## chalcopyrite CdGeAs₂(110) slab, 8.4 Å thin film
DFT (PBEsol) results
ionization energy: 4.98 eV

## ScSb₃Se₂Te₄, neutral Te-on-Se antisite (3-fold site) in a sheet, simulation box of 20 atoms
revPBE results
remark: doubtful
ionization energy: 4.69 eV

## PbBr₂(100) slab (space group P4₂/mnm), 17.6 Å thin film
DFT (PBE) results
ionization energy: 6.54 eV

## zinc-blende CuCl(110) slab, 9.4 Å thin film
DFT-LDA results
ionization energy: 5.55 eV

## Sn₂AsBr (space group Pmn2₁), sheet, thickness of 2 layers
DFT (PBE) results
ionization energy: 5.27 eV

## BiSbTe3 (space group R3m), sheet, 2 layers
HSE06+D3(BJ) results
remark: doubtful
ionization energy: 5.11 eV

## HgZnTe2 (space group P3m1), (11-20) surface, 4.5 Å film
DFT (PBEsol) results
ionization energy: 5.53 eV

## Pb₄Se₃S, sheet
DFT (PBEsol) results
ionization energy: 4.38 eV